Calculated properties

r²SCAN predicts that hexagonal trisilicon tetranitride (Si$_3$N$_4$) (space group #176) (β-Si3N4-type structure, in compression along [2-1-10], other stresses relaxed) (remark: the structure may change to another form before the highest stress) has a length of the most stretched Si–N bond at 25.5% compressive strain of 1.793 Å.